First-principles data

Formula, Symmetry, Theory, Calculated direct gap Eg^dir [eV]
Si2H6BrCl, "Cm, monoclinic", r²SCAN+D4, 5.61